Calculated properties

Task: estimate the SevenNet-0 (machine-learned potential) result for monoclinic Sc4Ir2CoNi (space group C2/m).
Answer: V/N 16 Å3/atom

Task: estimate the GGA-PBEsol result for substitutional gold on the rhodium site in rhombohedral SrRhZnIn (space group R3m) (1 out of 8).
Answer: mean density of states in a window of roughly ±0.4 eV centred on EF 0.567 states/eV per atom

Task: estimate the rev-vdW-DF2 result for the (110) facet of cubic Zr2MoRh (space group Fm-3m) (thickness t = 6.9 Å).
Answer: WF 4.5 eV

Q: What does r²SCAN give for substitutional magnesium on the titanium site in tetragonal TiCuAl6 (space group P4/mmm) (1 out of 4)?
A: The a is 3.921 Å, the c-axis lattice parameter is 8.012 Å, the average of the 12 shortest interatomic distances from the doping site is 2.850 Å and the ΔV/V (per-atom volumes) is 1.804 %.

Q: What does LDA give for substitutional tellurium on the bromine site (2-fold site) in orthorhombic InCdBr3 (space group Pnma) (1 out of 24) (remark: doubtful: it includes the strain energy of another functional's geometry)?
A: The substitutional energy is 2.2 eV.

Task: estimate the BEEF-vdW result for a neutral interstitial hydrogen atom in monoclinic Li2PbSnS2Se2 (space group C2) (supercell size: 32 atoms, reference: pure elements) (remark: doubtful: it includes the strain energy of another functional's geometry).
Answer: defect formation energy 1.5 eV

Task: estimate the r2SCAN+SOC result for the (101) facet of tetragonal Sc5Au4In (space group P4/mmm) (thickness t = 9.9 Å) (remark: doubtful: it includes the strain energy of another functional's geometry).
Answer: γ_surf 1.5 J/m^2

Q: What does HSE06 give for neutral platinum on the silver site in rhombohedral PtAgBi6 (space group R-3) (supercell size: 32 atoms, reference: pure elements) (remark: doubtful: it includes the strain energy of another functional's geometry)?
A: The defect formation energy is -1.3 eV.

Q: What does HSE06 give for the (11-20) facet of rhombohedral KRhSe2 (space group R-3m) (thickness t = 7.7 Å)?
A: The CBM depth below vacuum is 3.0 eV.

Task: estimate the GGA-PBEsol result for trigonal In2Ga4P3Sb3 (space group P3m1).
Answer: GH 32.02 GPa, Young's modulus (Voigt–Reuss–Hill average) 81.19 GPa, second-order elastic constant C11 104.7 GPa, second-order elastic constant C12 35.46 GPa and second-order elastic constant C13 30.75 GPa

Task: estimate the HSE06 result for the (001) facet of monoclinic Pd5S2 (space group C2/c) (thickness t = 10.7 Å).
Answer: WF 5.3 eV

Task: estimate the r2SCAN+SOC result for tetragonal NbWMo2 (space group P4/mmm).
Answer: mean density of states in a window of roughly ±0.4 eV centred on EF 0.469 states/eV per atom